First-principles data

crystal & case & theory & remark & lg(r_net / s⁻¹) per site, competing pathways excluded, T = 150 °C & lg(r_net / s⁻¹) per site, competing pathways excluded, T = 250 °C & lg(r_net / s⁻¹) per site, competing pathways excluded, T = 350 °C & lg(r_net / s⁻¹) per site, competing pathways excluded, T = 450 °C \\
\hline
OH-terminated amorphous SiO₂ (4.1 OH nm⁻²) & reaction CHO2* + H2O → HCOOH + OH* at a full inhibitor layer of HCOOH (bound by HCOOH + OH* → CHO2* + H2O; 4.1 per nm²), 1.45 nm² supercell, gas pressure 10 Pa & transition-state theory on ωB97M-V//r²SCAN+rVV10 & r2SCAN+rVV10 missed its lab check on layers' densities and losses; one patch of a glass that a learned potential made; the loss may only thin the layer; the reference surface relaxed to a lower form; the slab has a lower form & 1.0 & 0.8 & 0.7 & 0.6 \\